DFT results

cubic Ti3SnN (space group Pm-3m, no. 221) by PBE => mean atomic volume 15 Å3/atom